{"formula": "gas-phase DEA pathway of HfCl(NH₂) with HfCl⁻ as the ionic fragment and NH₂ as the neutral fragment", "xc": "ωB97M-V//ωB97X-D3(BJ)", "remark": "not checked against measurements; the spin-orbit correction may lower a closed shell slightly too much", "thermochemical threshold energy at 0 K [eV]": 4.22}
{"formula": "dissociative ionization of gas-phase HONO by electron impact to give N(OH)⁺ + O + 2e⁻", "case": "parent molecule: nitrous acid", "xc": "ωB97M-V//ωB97X-D3(BJ)", "thermochemical threshold energy at 0 K [eV]": 15.23}
{"formula": "gas-phase dissociative electron attachment e⁻ + Hf(MeCp)(NMe2)3 → Hf(MeCp)(NMe2)2 + NMe2⁻", "xc": "ωB97M-V//ωB97X-D3(BJ)", "remark": "not checked against measurements", "thermochemical threshold energy at 0 K [eV]": 3.46}
{"formula": "gas-phase DEA reaction CrOBr₂ + e⁻ → CrBr₂⁻ + O", "xc": "ωB97M-V//ωB97X-D3(BJ)", "remark": "not checked against measurements; unsure, as CCSD(T) disagrees", "thermochemical threshold energy at 0 K [eV]": 1.58}
{"formula": "the gas-phase dissociative electron attachment e⁻ + IrMeCl → IrCl⁻ + CH3", "xc": "r2SCAN-D4//ωB97X-D3(BJ)", "remark": "not checked against measurements; a ground state's spin is unsure", "thermochemical threshold energy at 0 K [eV]": 0.68}
{"formula": "dissociative ionization of gas-phase N₂H₂ by electron impact to give N₂H⁺ + H + 2e⁻", "case": "parent molecule: diazene", "xc": "PBE0-D3(BJ)//ωB97X-D3(BJ)", "thermochemical threshold energy at 0 K [eV]": 10.99}
{"formula": "gas-phase dissociative electron attachment e⁻ + SiMe2Br → SiMeBr⁻ + CH3", "xc": "PBE0-D3(BJ)//ωB97X-D3(BJ)", "remark": "not checked against measurements", "thermochemical threshold energy at 0 K [eV]": 1.45}
{"formula": "gas-phase reaction e + Si₂Br₆ → SiBr₃SiBr₂ + Br⁺ + 2e", "case": "parent molecule: hexabromodisilane", "xc": "B2GP-PLYP-D3(BJ)//ωB97X-D3(BJ)", "remark": "not checked against measurements", "thermochemical threshold energy at 0 K [eV]": 15.41}
{"formula": "the gas-phase dissociative ionization e⁻ + SeH(OiPr) → Se(OiPr)⁺ + H + 2 e⁻", "xc": "r2SCAN-D4//ωB97X-D3(BJ)", "remark": "not checked against measurements", "thermochemical threshold energy at 0 K [eV]": 11.11}
{"formula": "the gas-phase dissociative electron attachment e⁻ + COBr2 → COBr⁻ (as loosely held pieces) + Br", "xc": "B2GP-PLYP-D3(BJ)//ωB97X-D3(BJ)", "remark": "not checked against measurements", "thermochemical threshold energy at 0 K [eV]": -1.11}
{"formula": "the gas-phase dissociative ionization e⁻ + BH2(OMe) → BH2⁺ + OCH3 + 2 e⁻", "xc": "PBE0-D3(BJ)//ωB97X-D3(BJ)", "remark": "not checked against measurements", "thermochemical threshold energy at 0 K [eV]": 14.22}
{"formula": "gas-phase ion-pair formation e⁻ + W(iPr)Cl5 → W(iPr)Cl4⁺ + Cl⁻ + e⁻", "xc": "PBE0-D3(BJ)//ωB97X-D3(BJ)", "remark": "not checked against measurements; a ground state's spin is unsure", "thermochemical threshold energy at 0 K [eV]": 6.33}
{"formula": "gas-phase dissociative electron attachment e⁻ + Zr(NCO)(OMe)3 → Zr(OMe)3 + NCO⁻", "xc": "B2GP-PLYP-D3(BJ)//ωB97X-D3(BJ)", "remark": "not checked against measurements", "thermochemical threshold energy at 0 K [eV]": 1.82}
{"formula": "gas-phase ion-pair formation e⁻ + HfH(NMe2)3 → Hf(NMe2)3⁺ + H⁻ + e⁻", "xc": "PBE0-D3(BJ)//ωB97X-D3(BJ)", "remark": "not checked against measurements", "thermochemical threshold energy at 0 K [eV]": 8.06}
{"formula": "gas-phase dissociative ionization e⁻ + isoprene → CH3C(CH2)CHCH + H⁺ + 2 e⁻", "case": "parent molecule: 2-methyl-1,3-butadiene", "xc": "B2GP-PLYP-D3(BJ)//ωB97X-D3(BJ)", "remark": "this method's mean absolute error is over its lab check's limit", "thermochemical threshold energy at 0 K [eV]": 18.25}
{"formula": "gas-phase dissociative electron attachment e⁻ + Si(NsBu2) → Si⁻ + NsBu2", "xc": "PBE0-D3(BJ)//ωB97X-D3(BJ)", "remark": "not checked against measurements", "thermochemical threshold energy at 0 K [eV]": 2.31}
{"formula": "dissociative ionization of gas-phase NbF₄ by electron impact to give NbF₃⁺ + F + 2e⁻", "xc": "r2SCAN-D4//ωB97X-D3(BJ)", "remark": "not checked against measurements", "thermochemical threshold energy at 0 K [eV]": 14.01}
{"formula": "dissociative ionization of gas-phase SeCl₄ by electron impact to give SeCl₃⁺ + Cl + 2e⁻", "xc": "B2GP-PLYP-D3(BJ)//ωB97X-D3(BJ)", "remark": "not checked against measurements", "thermochemical threshold energy at 0 K [eV]": 9.90}
{"formula": "gas-phase dissociative ionization e⁻ + GaH3(NHMe2) → GaH2(NHMe2)⁺ + H + 2 e⁻", "xc": "r2SCAN-D4//ωB97X-D3(BJ)", "remark": "not checked against measurements", "thermochemical threshold energy at 0 K [eV]": 8.94}
{"formula": "gas-phase reaction e + CClBr₂I → CBr₂I + Cl⁺ + 2e", "xc": "ωB97M-V//ωB97X-D3(BJ)", "thermochemical threshold energy at 0 K [eV]": 15.90}
{"formula": "gas-phase DEA reaction Al(CF₃)Cl + e⁻ → Al(CF₃)⁻ + Cl", "xc": "ωB97M-V//ωB97X-D3(BJ)", "remark": "not checked against measurements", "thermochemical threshold energy at 0 K [eV]": 2.76}
{"formula": "dissociative ionization of gas-phase RuHF by electron impact to give RuF⁺ + H + 2e⁻", "xc": "CCSD(T)//ωB97X-D3(BJ)", "remark": "not checked against measurements; a ground state's spin is unsure", "thermochemical threshold energy at 0 K [eV]": 11.00}
{"formula": "the gas-phase ion-pair formation e⁻ + AlH2(OSiH3) → AlH2⁺ + SiH3O⁻ + e⁻", "xc": "CCSD(T)//ωB97X-D3(BJ)", "remark": "not checked against measurements", "thermochemical threshold energy at 0 K [eV]": 9.75}
{"formula": "the gas-phase dissociative ionization e⁻ + VOF → VF⁺ + O + 2 e⁻", "xc": "B2GP-PLYP-D3(BJ)//ωB97X-D3(BJ)", "remark": "not checked against measurements", "thermochemical threshold energy at 0 K [eV]": 13.93}